Crystal, System, Method, Remark, Zero-point energy correction to the activation barrier from the adsorbed state [eV], Change in zero-point energy from the separated reactants to the transition state [eV]
"hydroxylated monoclinic ZrO2(001), with 7.5 bridging OH per nm²", "reaction O-H* + Hf(NEtMe)4 → O-Hf(NEtMe)3* + HNEtMe (first ligand exchange), simulation cell of area 1.07 nm²", r2SCAN+rVV10, crowded by its periodic images, -0.08, -0.07